DFT results

## bare Cu2O(111) surface, N atom (in C6H16NSi; bonded to 2 C and Si, and to Cu of the surface) of reacted SiH3(NiPr2) (split into C6H16NSi (on Cu and O) and H (on Cu)), surface coverage 0.81 nm⁻²
r²SCAN+rVV10 results
remark: another termination may be more stable; the surface is metastable, as it has a lower form; includes a rearrangement of the slab; other products may be lower
shortest bond length N-C: 1.52 Å
longest bond length N-C: 1.53 Å
bond length N-Si: 1.80 Å
bond length N-Cu (to the surface): 1.99 Å
height above the adsorbate-free surface's top heavy atom: 1.6 Å

## Si0.5Ge0.5(100)-(2×1) with the dangling bond of every dimer atom saturated by one Cl, N atom (in C8H24HfN4; bonded to 2 C and Hf, and to Si of the surface) of reacted Hf(NMe2)4 (turned into C8H24ClHfN4 (with Cl from the slab, on Si)), surface coverage 0.82 nm⁻²
r²SCAN+rVV10 results
remark: one random arrangement of the alloy; other products may be lower
shortest bond length N-C: 1.48 Å
longest bond length N-C: 1.49 Å
bond length N-Hf: 2.54 Å
bond length N-Si (to the surface): 1.82 Å
height above the adsorbate-free surface's top heavy atom: -0.4 Å

## OH-terminated m-ZrO2(001) (7.5 bridging OH nm⁻²), N atom (in C8H26HfN4; bonded to 2 C and Hf; one of 2 alike) of reacted Hf(NMe2)4 (turned into C8H26HfN4 (with H2 from the slab, on O)), surface coverage 0.93 nm⁻²
r²SCAN+rVV10 results
remark: other products may be lower
shortest bond length N-C: 1.44 Å
longest bond length N-C: 1.45 Å
bond length N-Hf: 2.08 Å
height above the adsorbate-free surface's top heavy atom: 2.8 Å

## (-111)-oriented monoclinic HfO2 after surface hydroxylation (2.3 × 10¹⁴ terminal and 2.3 × 10¹⁴ bridging OH groups/cm²), N atom (in C6H18N3Sn; bonded to 2 C and Sn, and to Hf of the surface; one of 2 alike) of the adsorbed product of the step O-H* + Sn(NMe2)4 → O-Sn(NMe2)3* + HNMe2, surface coverage 0.76 nm⁻²
r²SCAN+rVV10 results
remark: the product may have lower forms
shortest bond length N-C: 1.47 Å
longest bond length N-C: 1.49 Å
bond length N-Sn: 2.13 Å
bond length N-Hf (to the surface): 2.45 Å
height above the adsorbate-free surface's top heavy atom: 0.7 Å

## Ge(100)-(2×1) with one SH and one H coadsorbed on each dimer in a non-alternating arrangement along the row, N atom (in C6H18HfN3; bonded to 2 C and Hf; one of 3 alike) of the adsorbed product of the step S-H* + Hf(NMe2)4 → S-Hf(NMe2)3* + HNMe2, surface coverage 0.78 nm⁻²
r²SCAN+rVV10 results
remark: the product may have lower forms
shortest bond length N-C: 1.44 Å
longest bond length N-C: 1.45 Å
bond length N-Hf: 2.00 Å
height above the adsorbate-free surface's top heavy atom: 3.1 Å

## amorphous SiO2 with 4.1 F atoms/nm², N atom (bonded to 2 C and Mo) of intact adsorbed Mo(NtBu)2(NMe2)2, surface coverage 0.69 nm⁻²
r²SCAN+rVV10 results
remark: one small patch, and a learned potential made the glass; the surface is metastable, as it has a lower form
shortest bond length N-C: 1.45 Å
longest bond length N-C: 1.46 Å
bond length N-Mo: 1.95 Å
height above the adsorbate-free surface's top heavy atom: 0.2 Å

## bare bixbyite In2O3(111), N atom (bonded to 2 C and Si, and to In of the surface; one of 2 alike) of intact adsorbed SiMe2(NMe2)2, coverage 0.56 per nm²
r²SCAN+rVV10 results
shortest bond length N-C: 1.47 Å
longest bond length N-C: 1.49 Å
bond length N-Si: 1.81 Å
bond length N-In (to the surface): 2.45 Å
height above the adsorbate-free surface's top heavy atom: 1.3 Å

## Ir(111) with one fcc-bound O atom per four top-layer Ir atoms (2×2 periodicity), N atom (bonded to 3 C and Al) of intact adsorbed AlH3(NMe3), surface coverage 0.98 nm⁻²
r²SCAN+rVV10 results
remark: at best metastable, as a reacted form is lower
shortest bond length N-C: 1.45 Å
longest bond length N-C: 1.48 Å
bond length N-Al: 2.08 Å
height above the adsorbate-free surface's top heavy atom: 2.9 Å

## bare (0001)-oriented ruthenium surface, N atom (bonded to 2 C and Si; one of 2 alike) of intact adsorbed SiH2(NEt2)2, surface coverage 0.63 nm⁻²
r²SCAN+rVV10 results
remark: at best metastable, as a reacted form is lower
shortest bond length N-C: 1.44 Å
longest bond length N-C: 1.46 Å
bond length N-Si: 1.72 Å
height above the adsorbate-free surface's top heavy atom: 3.9 Å